Calculations on a pair of substitutional Ag and P atoms on the Cu sublattice of Cu (Fm-3m) (separated by 4.38 Å, their lattice sites by 4.37 Å, 2 host atoms adjacent to both, 108-site supercell) with r2SCAN meta-GGA (remark: this method missed its lab check on indium's pairs in Cu and Ag) yield a binding energy (positive for attraction) of 0.000 eV.

Calculations on the substitutional-interstitial Ru-H pair (Ru on the Mo site) in Mo (Im-3m) (cell with 108 lattice sites, defect–defect distance 4.76 Å, 1 bridging host atom, H 4-fold coordinated to Mo) with PBEsol on rescaled r²SCAN geometries (remark: not checked against measurements) yield a binding energy (positive for attraction) of 0.018 eV.

With RPBE on rescaled r²SCAN geometries, we obtain for the F-O complex (off-center substitutional F at the Ru site, interstitial O) in ruthenium metal (P6$_{3}$/mmc) (96-atom host supercell) (remark: not checked against measurements; may include binding to the vacancy beside F; the interaction reaches far, so further shells and periodic images may matter) an E_bind for the most energetically favourable geometry found (positive if bound) of 2.048 eV.